monoclinic Ag2MnSe3 (space group C2/c) was studied in r2SCAN meta-GGA, where its atomic volume equals 21.9 Å³/atom.
Within r2SCAN+U+rVV10, tetragonal Rb3MnBr7 (space group P4/mbm) is found to have a calculated band-gap energy of 0.28 eV.
Within r2SCAN meta-GGA, orthorhombic LaFeNi (space group Imma) is found to have a largest local spin moment inside an integration sphere of 2.74 Bohr magnetons and an energy difference E_non-AM − EAM between the most stable non-altermagnetic and altermagnetic orders of -275 meV per magnetic atom.
monoclinic Na5InS4 (space group P2_1/m) was studied in r2SCAN meta-GGA, where its ΔE(VB1–VB2) equals 0.15 eV.